Calculations on bis(cyclopentadienyl)ruthenium adsorbed on bare amorphous Al2O3 (1.11 nm² cell) with r2SCAN+rVV10 (remark: includes a rearrangement of the surface; one patch of a glass that a learned potential made) yield a shortest C–Al distance between the molecule and the surface (C in the molecule, Al in the surface) of 2.51 Å and a net molecular charge in the adsorbed state (Bader partitioning) of 0.10 e.